First-principles data

The band of the Si-O stretch of OH bonded to Si (mixed with the bend of OH bonded to Si; motion of the slab's own bonds; the lower in wavenumber of 2 such; 2 modes per cell) at the reacting site before the step O-SiMe3* + ZrCp(NMe2)3 → O-Zr(C5H5)(NMe2)2* + SiMe3(NMe2) (earlier: SiMe3(NMe2) binds at O-H and loses NMe2 as HNMe2) on α-cristobalite SiO2(101) surface with 4.9 single silanol groups per nm² (1.6 nm² cell) was studied in rev-vdW-DF2 (remark: not checked against measurements), where its IIR per cell (E ⊥ surface) equals 180 km/mol.
The band of the Si-H stretch of SiH bonded to three Si (one mode per cell) beside the reacting site before the step SiH2Cl2(g) → SiHCl2* + H* (at two bonded surface atoms (bare Ge and bare Ge)) on otherwise H-covered Si(110) (1.3 nm² cell) was studied in DFT-PBEsol (remark: not checked against measurements), where its IIR per cell (E ⊥ surface) equals 9.3 km/mol.
The band of the O-H stretch of hydrogen-bonded OH bonded to Si (the higher in wavenumber of 2 such; 2 modes per cell) at the reacting site after the step O-H* + Hf(NMe2)4 → O-Hf(NMe2)3* + HNMe2 on (0001)-oriented β-Si3N4 with 6.0 OH and 6.0 NH surface species per nm² (1.5 nm² cell) was studied in r2SCAN+rVV10 (remark: not checked against measurements; the product may have lower forms), where its IIR per cell (E ⊥ surface) equals 6.3 km/mol.
Within r2SCAN+rVV10, the band of the O-H stretch of hydrogen-bonded OH bonded to two Hf (the higher in wavenumber of 2 such; one mode per cell) at the reacting site before the step O-H* + O-MoO2Cl* → (O)2MoO2* + HCl (earlier: MoO2Cl2 binds at O-H and loses Cl as HCl) on HfO2(-111) (monoclinic, hydroxylated, terminal OH 2.3/nm², bridging OH 2.3/nm²) (1.3 nm² cell) (remark: not checked against measurements; other bonds also changed, which the equation doesn't show) is found to have an IIR per cell (E ⊥ surface) of 24 km/mol.